Simulation summary

SrIn2P2 in R-3m was studied in TASK, where its CBM effective mass equals 0.14 m₀.
Rb2TlRhF6 in Fm-3m was studied in PET-OMat-S+D3(BJ) (machine-learned potential), where its lowest zone-center optical phonon frequency (negative if imaginary) equals -74.73 cm^-1.
Cd₃Mg₂Se₃Te₂ in R3m, #160 was studied in SevenNet-0 (machine-learned potential), where its c44 equals 10.95 GPa, its Poisson's ratio (Voigt–Reuss–Hill average) equals 0.358, its longitudinal acoustic velocity (polycrystalline average) equals 3.500 km s⁻¹, its polycrystalline transverse sound velocity equals 1.647 km s⁻¹ and its θ_D^el equals 175.2 K.
Within r²SCAN+rVV10, ZnAu₂Ni in P4mm, #99 is found to have a theoretical VBM–CBM gap of 0.00 eV.